DFT results

DFT-r2SCAN gives tetragonal sodium bismuth double tungstate (NaBiW$_{2}$O$_{8}$) [I$\bar{4}$, tetragonal] a cell volume per atom of 13.2 Å^3/atom. DFT (LDA) predicts that cubic Cu$_{3}$In [Fm$\bar{3}$m, cubic] has an E$_{f}$ of 0.03 eV/atom. DFT-r2SCAN predicts that monoclinic LiBe$_{2}$AlGe$_{4}$S$_{8}$Cl$_{8}$ [C2, monoclinic] has a r2SCAN-BTE phonon thermal conductivity at 300 K, maximised over all directions of 0.71 W m-1 K-1. DFT-r2SCAN predicts that Li2Y2MgHfZr3N8 [P3m1] has a cell volume per atom of 11.8 Å^3/atom. r2SCAN with the gap of HSE06, with independent particles gives KNaGdScS4 [P21/m] an Im(ñ) of the film at 193 nm of 1.15 and a real part of the film's complex refractive index at 193 nm of 2.23. r2SCAN+rVV10 gives the (20-1) surface of CH2ClF [P21] a surface energy per unit area of 0.12 J/m². r2SCAN+rVV10 predicts that hexagonal HgMo$_{3}$S$_{6}$ [P6$_{3}$22, hexagonal] has a calculated band gap of 0.96 eV. r2SCAN+rVV10 gives orthorhombic LuAgMg$_{2}$S$_{4}$ [Cmmm, orthorhombic] a crystal density of 4.99 g/cm3, an energy above the lowest-energy combination of other phases of 51 meV atom⁻¹ and a crystal binding energy relative to isolated atoms of 4.52 eV/atom. DFT-r2SCAN gives monoclinic Ti$_{6}$CN$_{5}$ [C2/m, monoclinic] a cell volume per atom of 9.6 Å^3/atom. DFT-HSE06 predicts that triclinic Bi$_{2}$MnFeO$_{6}$ [P1, triclinic] has a calculated smallest direct gap of 2.70 eV, a crystal density of 8.19 g/cm3 and an energy above the lowest-energy combination of other phases of 41 meV atom⁻¹. DFT-r2SCAN predicts that orthorhombic LiAl$_{2}$Ti$_{2}$NbO$_{10}$ [Amm2, orthorhombic] has an E$_{f}$ of -3.11 eV/atom. r2SCAN+U gives Sr8Mn7O22 [Cmce] a cell volume per atom of 12.6 Å^3/atom. Eliashberg theory (on r2SCAN's linear response, with PBEsol's spin-orbit correction) predicts that full-Heusler YPd$_{2}$Sn (spin-orbit: if heavy) has a clean-limit coherence length (r2SCAN, with any SOC correction) of 31 nm, a relative width of the superconducting gap distribution on the Fermi surface in r2SCAN, with any spin-orbit coupling correction of 51 % and a λ⟨ω²⟩ (r2SCAN, with any SOC correction) of 62 meV². DFT-r2SCAN predicts that tetragonal BaMg$_{2}$Zn$_{4}$ [I4/mmm, tetragonal] has a net magnetization of 0.00 μB per atom. DFT-r2SCAN gives RbFe3Te3 [P21/m] a site magnetic moment (max.) of 3.06 Bohr magnetons, a magnetization of 0.61 T and a magnitude of the spin polarisation of the Fermi-level density of states of 32 %. DFT-r2SCAN predicts that the tetragonal BeAu$_{2}$SiTe$_{4}$ (110) surface [I$\bar{4}$, tetragonal] has a surface energy per unit area of 0.30 J/m². r2SCAN+U gives orthorhombic TiV$_{2}$O$_{6}$ [Amm2, orthorhombic] a compression modulus of 229 GPa. r2SCAN, from the optical spectrum gives orthorhombic Li$_{5}$MgHf$_{18}$N$_{24}$ [Cmmm, orthorhombic] a ħω_p (Drude) of 4.79 eV. DFT-r2SCAN predicts that the orthorhombic LaTmSc$_{2}$O$_{6}$ (100) surface [Pmc2$_{1}$, orthorhombic] has a surface energy per unit area of 1.35 J/m². Boltzmann equation in the hybrid HSE06 gives Ni5O8 [R-3m] (temperature: 300) (remark: without scattering by spins) a mean phonon thermal conductivity at 300 K from Boltzmann transport with the HSE06 hybrid functional of 29.03 W m-1 K-1, a HSE06-BTE phonon thermal conductivity at 300 K, minimised over all directions of 11.95 W m-1 K-1 and a ratio of maximum to minimum directional lattice thermal conductivity at 300 K from the Boltzmann transport equation with HSE06 of 3.14. DFT-r2SCAN predicts that tetragonal CsAu$_{4}$Ga$_{4}$ [I4/m, tetragonal] has a ħω_p (minimum over directions) of 3.22 eV, a maximum directional plasma frequency ω$_{p}$,max of 4.11 eV, a root-mean-square Fermi speed ⟨v_F²⟩^(1/2) of 7.40 10⁵ m/s, a ρλ of 30.8 10⁻¹⁶ Ω m², a resistivity–mean free path product along the most favorable axis of 25.4 10⁻¹⁶ Ω m² and a worst-axis ρλ product of 34.5 10⁻¹⁶ Ω m². phonons alone in r2SCAN, at 300 K predicts that Cu3Sn4 [R-3m] has a mean free path of conduction electrons at 300 K with the r2SCAN meta-GGA of 12.3 nm. DD-r2SCANH predicts that anatase titanium(IV) oxide [I4$_{1}$/amd, tetragonal] has an E$_{g}$^dir − E$_{g}$ (DD-r2SCANH) of 0.35 eV. DFT-r2SCAN predicts that the monoclinic Ti$_{3}$Pt$_{3}$GaGeSi (301) surface [Cm, monoclinic] has a surface energy per unit area of 1.71 J/m². r2SCAN+rVV10 gives Sn4GeSiSe3S5 [P1] a crystal density of 4.50 g/cm3 and a crystal binding energy relative to isolated atoms of 3.79 eV/atom. DFT-r2SCAN gives rhombohedral Ag$_{3}$HgVO$_{4}$ [R3m, rhombohedral] a cell volume per atom of 18.3 Å^3/atom. the Bethe-Salpeter equation (on r2SCAN's bands) gives In2(PCl3)(PF6)2 [R3] (gap: G0W0) a S$_{1}$ exciton binding energy (BSE) of 2.499 eV, a first bright exciton energy above S$_{1}$ of 254 meV, an energy of the first non-dark singlet exciton relative to the lowest singlet of 0.000 meV, a total oscillator strength f$_{tot}$ of the first bright exciton of 0.36 per nm³, an oscillator strength of the first bright exciton along its strongest polarization direction of 0.5 per nm³ and a singlet–triplet energy gap ΔE$_{ST}$ of 1043.9 meV. Boltzmann equation in r2SCAN predicts that monoclinic Tb$_{4}$Fe$_{2}$O$_{9}$ [P2$_{1}$/c, monoclinic] (temperature: 300) has a mode-averaged phonon linewidth normalized by frequency at 300 K with the r2SCAN meta-GGA of 4.1 % and a r2SCAN coherence fraction κ$_{C}$/(κ$_{P}$ + κ$_{C}$) at 300 K of 28 %. r2SCAN, of the electrons alone, at long wavelengths gives trigonal Al$_{7}$BN$_{8}$ [P3m1, trigonal] a double refraction of 0.029 and a refr. index of 2.081. perturbation theory (r2SCAN) gives SbSiTe3 [R-3, rhombohedral] (temperature: 600, bands: hse06, carriers: holes, doping: 19) a high-frequency dielectric constant ε$_{∞}$ used in the AMSET calculation of 15.7. r2SCAN+DMFT at 600 K with no U on the anions, paramagnetic, from the conductivity under 0.5 eV gives lithiated spinel LiTiO$_{2}$ a DMFT plasma frequency from the optical conductivity below 0.5 eV of 3.02 eV. DFT-r2SCAN gives the (031) surface of PbZrO3 [Amm2] a surface energy per unit area of 1.09 J/m².